First-principles data

DFT (r2SCAN) predicts that YIrO5 [C2/c] has a Vzz(Y) of 8.64 ×10²¹ V/m² and an Y-site field-gradient asymmetry parameter of 0.44. DFT (r2SCAN) gives Y5ScP6 [C2/m] a volume of 22 A^3/atom. DFT (r2SCAN) gives Fr2AmO4 [I4/mmm] a hole effective mass in the ab plane of 3.3 m₀. DFT (r2SCAN) gives Sr2Pd6SiP [R-3m] a heat of formation of -0.8 eV per atom. DFT (r2SCAN) gives SrInSn3 [Pnma] a DOS at EF with SOC of 0.50 per eV per atom. DFT (r2SCAN) predicts that La2Mg2Co15 [R-3m] has a net magnetization of 1.3 Bohr magnetons per atom. DFT (r2SCAN) gives Sc3Pd7Si4 [C2/m] an average interband ε₂ between 800 and 2500 nm of 42. DFT (r2SCAN) predicts that CeZnAsO [P4/nmm] has a transport spin polarisation of 54 %. DFT (r2SCAN) predicts that Sr2MgPd4Zn3 [P-4m2] has an unscreened Drude plasma energy of 4.20 eV, a smallest eigenvalue of the unscreened plasma frequency tensor of 3.85 eV, a lowest plasmon energy of 6.39 eV, a −ε′/ε″ (633 nm) of 0.92, a fraction of incident sunlight absorbed by an opaque specimen of 32 % and a visible light transmission (VLT) through a 10 nm film of 37 %. DFT (r2SCAN) gives ZrFe4Pt [F-43m] a spectral reflectance R(λ) at 450 nm of 53 %, a spectral reflectance R(λ) at 550 nm of 60 %, a spectral reflectance R(λ) at 633 nm of 63 % and a spectral reflectance R(λ) at 650 nm of 63 %. DFT (r2SCAN) predicts that RhPt3 [Pm-3m] has an interband ε2 at 0.5 eV of 91, an interband ε2 at 0.75 eV of 63, an interband ε2 at 1 eV of 51, an interband ε2 at 1.25 eV of 41, an interband ε2 at 1.5 eV of 34 and an interband ε2 at 2 eV of 25. DFT (r2SCAN) gives La4RhSi [C2/c] a spectral reflectance R(λ) at 450 nm of 52 %, a spectral reflectance R(λ) at 550 nm of 56 %, a spectral reflectance R(λ) at 633 nm of 56 % and a spectral reflectance R(λ) at 650 nm of 56 %. r²SCAN+rVV10 gives CaGaBi2 [P4/mmm] a resistivity × MFP, worst axis of 25.2 ×10⁻¹⁶ Ω m². r²SCAN+rVV10 predicts that K3Nd3PaS8 [R-3m] has a volume of 29 A^3/atom. r²SCAN shifted to the HSE06 gap predicts that CsSc(HPO4)2 [P21/c] has a n∞ of 1.62, a high-frequency relative permittivity of 2.62, an index of refraction at 589 nm of 1.63, a long-wavelength birefringence of 0.017, a Δn(589 nm) of 0.018 and a V-number of 68. hybrid DFT (HSE06) predicts that C22H17P [P21] has a calculated E_gap of 2.5 eV. r²SCAN+U predicts that CaNiMoO(PO4)2 [Pnma] has a C11 of 172 GPa, a C12 of 68.1 GPa, a C13 of 55.5 GPa, a C22 of 277 GPa, a C23 of 29.6 GPa and a C33 of 84.4 GPa. r²SCAN+rVV10 shifted to the HSE06 gap gives CdMoPoO6 [P-421m] an ordinary-ray index of refraction at a wavelength of 589 nm of 2.30 and a refractive index along the c axis at 589 nm of 2.20. r²SCAN+rVV10 shifted to the HSE06 gap gives TlIn2Br3 [P21/m] a n∞ of 2.55, a high-frequency relative permittivity of 6.51, an index of refraction at 589 nm of 2.89, a long-wavelength birefringence of 0.149, a Δn(589 nm) of 0.310 and a threshold energy for direct absorption of 1 per micrometer of 2.29 eV. r²SCAN shifted to the HSE06 gap predicts that BaCu(CO3)2 [P-1] has a RI at 589 nm (43° from the c axis) of 1.57, a principal refractive index at 589 nm (27° from b) of 1.73 and a RI at 589 nm (vibration direction 13° from a) of 1.82. DFT (r2SCAN) predicts that LaCuSi [Immm] has a La 5d electron count per atom (filled states) of 2.2, a DOS-weighted average of E − EF over occupied La 5d states of -2.27 eV, a La 4f electron count per atom (filled states) of 0.2, a DOS-weighted average of E − EF over occupied La 4f states of -1.69 eV, a Cu 3d electron count per atom (filled states) of 9.7 and a DOS-weighted average of E − EF over occupied Cu 3d states of -3.20 eV. DFT (r2SCAN) predicts that Mn6BP [C2] has a density of electronic states at εF of 0.54 per eV per atom. DFT (r2SCAN) predicts that Sc3AlO [Pm-3m] has a modulus of rigidity of 70.4 GPa, an E-modulus of 174 GPa, a Poisson's ratio of 0.23, a calculated density of 3.54 g/cm3, a bulk modulus (K) of 109 GPa and an elastic anisotropy (universal index) of 0.03. r²SCAN shifted to the HSE06 gap gives FrAm(PO4)2 [C2/m] a RI at 589 nm (24° from the c axis) of 2.14, an index of refraction for b-polarized light (589 nm) of 2.71 and a RI at 589 nm (vibration direction 30° from a) of 2.72.